Calculated properties

DFT (PBEsol) run on Zn₄Zr₅Mg in P4/mmm, tetragonal, (110) facet, 9.4 Å film finished: work function = 4.0 eV
HSE03 run on infinite-layer NiLaO₂, Mg at the Ni position, 1 in 8 finished: net spin moment of the cell = 0.912 μB, largest spin moment on one atom = 1.092 μB
DFT (PBEsol) run on SnHf₈ in I4/mmm, tetragonal, (100) facet, 9.5 Å film (remark: doubtful) finished: density of states within about 0.2 eV of the Fermi level = 1.171 states/eV per atom
rev-vdW-DF2 run on Sc6AgTe2 in P-62m, (10-10) surface, 20.2 Å film finished: density of states within about 0.2 eV of the Fermi level = 1.281 states/eV per atom
DFT (PBEsol) run on Zn₂HgTe₃ in P3m1, trigonal finished: elastic constant C13 = 30.36 GPa, elastic constant C33 = 87.04 GPa, elastic constant C44 = 17.61 GPa, Poisson's ratio (Hill average) = 0.317, longitudinal speed of sound in a polycrystal = 3.340 km/s, transverse speed of sound in a polycrystal = 1.728 km/s
PET-OMAD-S (machine-learned potential) run on Zn₂HfSc in Fm3̄m, cubic finished: shear modulus (Hill average) = 45.38 GPa, Young's modulus (Hill average) = 117.7 GPa, elastic constant C11 = 125.2 GPa, elastic constant C12 = 81.90 GPa, elastic constant C44 = 74.15 GPa, Poisson's ratio (Hill average) = 0.296
HISS run on SnV₈ in I4/mmm, tetragonal, (101) facet, 8.6 Å film finished: work function = 3.7 eV
DFT (PBEsol) run on Sc₃BPb in R3̄m, rhombohedral, Al at the Pb position, 1 in 7 finished: substitution energy = 1.1 eV